Calculations on NaSr3RhO6 [R-3c] with r²SCAN yield a site-resolved magnetic moment (Rh) of 0.92 Bohr magnetons. With r²SCAN, we obtain for the calcium lanthanum ruthenium oxide CaLa2RuO6 [P2_1/c, #14] a main component Vzz of the EFG tensor at Ca of 0.48 ×10²¹ V/m², an electric field gradient asymmetry η at the calcium nucleus of 0.81, a magnitude of the Ca quadrupole coupling constant of 0.473 MHz, a maximum calcium nuclear quadrupole resonance (NQR) frequency of 0.094 MHz, a main component Vzz of the EFG tensor at La of -12.6 ×10²¹ V/m² and an electric field gradient asymmetry η at the lanthanum nucleus of 0.25. Calculations on Ni2P [P-62m] with r²SCAN yield an electron occupation of the 3d subshell per nickel atom of 8.8, a centroid of the occupied Ni 3d PDOS (EF = 0) of -2.71 eV, an electron occupation of the 3p subshell per phosphorus atom of 3.9 and a centroid of the occupied P 3p PDOS (EF = 0) of -6.00 eV. Calculations on Ca8Sb5As [I-4, #82] with r2SCAN+rVV10 yield a PDOS(EF) of calcium 3d orbitals per eV per atom of Ca of 0.28, a PDOS(EF) of antimony 5s orbitals per eV per atom of Sb of 0.007, a PDOS(EF) of antimony 5p orbitals per eV per atom of Sb of 1.25, a PDOS(EF) of arsenic 4s orbitals per eV per atom of As of 0.005 and a PDOS(EF) of arsenic 4p orbitals per eV per atom of As of 0.54.